First-principles data

formula  space group  case  theory  remark  result
baddeleyite-type HfO₂  -  N-In pair (NO–InHf), charge +1, spin 1/2, on the O site with 3 Hf at a mean 2.08 Å, about C1 symmetry, nucleus: N with 1 O at 1.39 Å and 2 Hf at 2.14 to 2.25 Å, part of the defect and with the most spin  r²SCAN on HSE06 geometries  -  quadrupole coupling eQVzz/h of ¹⁴N -7.13 MHz; net spin on the atom (in its Voronoi cell) 0.767 electrons
AlN  -  Cd substituting for Al (CdAl), charge 0, spin 1/2, about C3v symmetry, nucleus: N with 3 Al at 1.90 Å and 1 Cd at 2.26 Å, with the most spin  r²SCAN on HSE06 geometries  -  quadrupole coupling eQVzz/h of ¹⁴N 4.57 MHz; net spin on the atom (in its Voronoi cell) 0.505 electrons
hexagonal BN  -  O-Al pair (ON–AlB), at the measured lattice, charge 0, spin 1/2, about Cs symmetry, nucleus: N with 2 B at 1.40 to 1.42 Å and 1 Al at 1.78 Å, 3.66 Å from the atom with the most spin, mean of 2 alike  r²SCAN on HSE06 geometries  -  quadrupole coupling eQVzz/h of ¹⁴N -1.88 MHz; net spin on the atom (in its Voronoi cell) 0.007 electrons
wurtzite GaN  P63mc  Fe on Ga's site next to interstitial N, charge +1, spin 5/2, about C1 symmetry, nucleus: N with 1 N at 1.25 Å, 1 Fe at 1.90 Å and 1 Ga at 1.91 Å, part of the defect, 1.9 Å from the atom with the most spin  DD-PBE0 on HSE06 geometries  a state with opposed spins is lower; not HSE06's ground state; the sign means little, as η is near 1  quadrupole coupling eQVzz/h of ¹⁴N 1.28 MHz
beta-Si3N4  P63/m  interstitial Rh, charge -2, spin 1/2, about C3h symmetry, nucleus: N with 3 Si at 1.71 to 1.77 Å, 2.96 Å from the atom with the most spin, mean of 6 alike  r²SCAN on HSE06 geometries  this charge is never the stable one  quadrupole coupling eQVzz/h of ¹⁴N -2.17 MHz; net spin on the atom (in its Voronoi cell) 0.040 electrons